Calculated properties

With r2SCAN, we obtain for ordered Mg0.5Hg0.5S in P3m1 an electrons per atom (filled shells, Hg 5d) of 10, a band centre from the valence band top (filled shells, Hg 5d) of -6.18 eV, an electrons per atom (filled shells, S 3p) of 5.3 and a band centre from the valence band top (filled shells, S 3p) of -2.28 eV.